BiSbTe$_3$, freestanding sheet, +1.5% uniaxial strain in its plane, at right angles to a shortest lattice vector, other dimensions held by DFT (PBEsol) => calculated direct band gap 0.924 eV
orthorhombic CaVAsBr in Pmm2, No. 25 by PET-OMat-S (machine-learned potential) (remark: without LO-TO splitting) => highest phonon wavenumber at q = 0 (without LO–TO splitting) 237 1/cm
W$_2$MoS$_5$Se, freestanding sheet, -1% uniaxial strain along a shortest lattice vector by DFT (PBEsol) => in-plane lateral strain 0.215 %
orthorhombic NaLi$_3$H$_4$ in Pmmm, No. 47, +0.75% biaxial strain in the (100) plane by DFT (PBE) => hole eff. mass (directional harmonic avg.) 0.673 m₀, strain energy per atom 0.154 meV atom⁻¹, average in-plane stress (σ$_{xx}$ + σ$_{yy}$)/2 (tensile > 0) 0.637 GPa
TiNbSe4 in P-6m2 by DFT (PBE) => mean density of states in a window of roughly ±0.2 eV centred on E$_F$ 0.702 states/eV per atom
InH2F in P4/mmm, +1.5% uniaxial strain along [001] by r2SCAN meta-GGA => mean density of states in a window of roughly ±0.2 eV centred on E$_F$ 0.058 states/eV per atom, strain energy per atom 2.216 meV atom⁻¹, uniaxial stress (tension positive) 3.368 GPa
trigonal Al$_3$PAs$_2$ in P3m1, No. 156, on the lattice of Ga3PAs2 by DFT (PBEsol) => incompressibility 81 GPa
SnP3 in R-3m, +4.5% uniaxial strain along [0001] by DFT (PBE) => softest optical mode frequency at q = 0 (negative if unstable) 72.63 1/cm
tetragonal LiMg$_6$InO$_8$ in P4/mmm, No. 123 by MACE-MPA-0 (machine-learned potential) (remark: without LO-TO splitting) => highest phonon wavenumber at q = 0 (without LO–TO splitting) 642 1/cm
half-Heusler ScNiSb by DFT (PBEsol) => a-axis length 6.031 angstrom, mass per unit volume 6.824 g cm⁻³, mean nearest-neighbour distance 2.612 angstrom; vs observed: a = 6.065 Å (MgAgAs type (half-Heusler))
cubic PbF$_2$, +2.4% biaxial strain in the (001) plane by DFT (PBEsol) => calculated E$_{gap}$ 4.10 eV; vs observed: unstrained PbF2 (cubic, Fm-3m): band gap = 5.0 eV
rhombohedral Cd$_2$SeTe in R3m, No. 160 by DFT (PBE) => V/N 33.1 Å³ per atom
trigonal MgZnSe$_2$ in P3m1, No. 156, -1% uniaxial strain along [1-100] by MACE-MPA-0 (machine-learned potential) => softest optical mode frequency at q = 0 (negative if unstable) 51.05 1/cm
rhombohedral MgTiO$_3$ in R3m, No. 160 by LDA (VWN) => electron effective mass m* 0.43 m₀
orthorhombic CoNi$_3$Si$_8$ in Cmmm, No. 65, +1.5% uniaxial strain along [010] by GFN1-xTB (tight binding) => V/N 14.6 Å³ per atom
orthorhombic CrSeO$_6$ in Pmma, No. 51 by PET-OMat-S (machine-learned potential) => softest optical mode frequency at q = 0 (negative if unstable) -466.5 1/cm
trigonal AlBCS in P3m1, No. 156 by rev-vdW-DF2 => enthalpy of formation 0.07 eV atom⁻¹
monoclinic GeSiN$_2$O in P2$_1$, No. 4, -0.75% biaxial strain in the (010) plane by DFT (PBEsol) => a-axis length 5.332 angstrom, lattice constant b 4.995 angstrom, c 5.348 angstrom, mass per unit volume 3.779 g cm⁻³, mean nearest-neighbour distance 1.696 angstrom, distance from silicon to the closest atom in its first coordination shell 1.633 angstrom
monoclinic Cd$_2$Mg$_3$Se$_2$Te$_3$ in Cm, No. 8 by DFT (PBE) => electron effective mass m* 0.14 m₀
orthorhombic Ga$_3$Al$_3$P$_4$As$_2$ in Pmm2, No. 25, -1% uniaxial strain along [010] by DFT (PBE) => longest Ga bond length in the first coordination shell 2.461 angstrom, average transverse strain 0.226 %
CaSe2 in I4/mmm, +3% uniaxial strain along [001] by r²SCAN+rVV10 => softest optical mode frequency at q = 0 (negative if unstable) 40.88 1/cm
CsGeBrI2 in P4/mmm by rev-vdW-DF2 => elastic stiffness coefficient c$_{13}$ 9.94 GPa, elastic stiffness coefficient c$_{33}$ 47.20 GPa, elastic stiffness coefficient c$_{44}$ 10.53 GPa, Poisson's ratio from the Hill-averaged bulk and shear moduli 0.255, longitudinal wave speed c$_L$ in a polycrystal 2.935 km s⁻¹, S-wave velocity of the polycrystalline material 1.683 km s⁻¹
wolframite-type ScTaO4 in P2/c, -1.5% uniaxial strain along [100] by DFT (PBE) => strain energy per atom 1.395 meV atom⁻¹, uniaxial stress (tension positive) -2.288 GPa
HfTiSi2 in Cmmm by MS2 => mean density of states in a window of roughly ±0.2 eV centred on E$_F$ 0.487 states/eV per atom
tetragonal SrHfO3 in I4/mcm by WC => calculated E$_{gap}$ 3.98 eV; vs observed: SrHfO3 (cubic perovskite, Pm-3m): band gap = 6.1 eV
monoclinic Ga$_5$AlN$_6$ in Cm, No. 8, -2.4% biaxial strain in the (001) plane by PBE+D3 => calculated E$_{gap}$ 2.12 eV
rock-salt CaTe in Fm-3m by DFT (PBEsol) => calculated direct band gap 2.495 eV
cubic FePt in Pm$\bar{3}$m, No. 221 by rev-vdW-DF2 (remark: not the ground state) => calculated E$_{gap}$ 0.00 eV; vs observed: FePt (P4/mmm): band gap = 0 eV (metallic, no gap)
MgPbO2 in P4/nmm, +1.6% uniaxial strain along [001], other dimensions held by HSE06@PBE => calculated E$_{gap}$ 2.86 eV
rhombohedral Cd$_2$Zn$_3$Se$_2$Te$_3$ in R3m, No. 160 by DFT (PBE) => incompressibility 43 GPa
TaW5 in Cmmm by SevenNet-l3i5 (machine-learned potential) => incompressibility 306 GPa
monoclinic YIn$_2$GaN$_4$ in Cm, No. 8 by DFT (PBE) (remark: doubtful) => direction-averaged optical dielectric constant 8.143, directionally averaged long-wavelength refractive index 2.854